Computed values

Ba2CaOsO6 (Fm-3m), strontium dopant on a barium site (Sr_Ba), 1/8 substitution by GGA-PBEsol (remark: not the ground state) => lattice constant a 8.307 angstrom, mean distance between the dopant and its 12 nearest neighbours 2.915 angstrom, ΔV_atom/V_atom -0.529 %
CaAg2P2 (I4/mmm), neutral Ag vacancy, 25-atom cell by GGA-PBE => average outward displacement of the defect's nearest neighbors -0.081 angstrom, largest atomic shift in the host crystal 0.142 angstrom
C (R-3m), neutral C vacancy (site 2 of 2), 36-atom cell by rev-vdW-DF2 (remark: doubtful: the cells may differ in a second way, such as a distortion that only some of them made, so their differences needn't come from the stated change) => largest atomic shift in the host crystal 0.167 angstrom
AgBiOTe (P4/nmm) by GGA-PBEsol (remark: without LO-TO splitting) => maximum zone-center phonon frequency (no LO-TO splitting) 364 cm⁻¹
RbPb2AsBr2 (P-6m2) by GGA-PBEsol => incompressibility 30 GPa
Ga12SbTe8Se3 (P31m), intermediate pair configuration by r²SCAN+D4 => M_tot per cell 0.000 Bohr magnetons, largest local spin magnetic moment μ_spin 0.000 Bohr magnetons
BiSbSe2Te (R-3m), sheet, 2 layers by PBE+D3(BJ) => CBM effective mass 0.10 m_0
Fe4Ni (Fmmm) by PET-OMat-S (machine-learned potential) => ΔH_f 0.00 eV/atom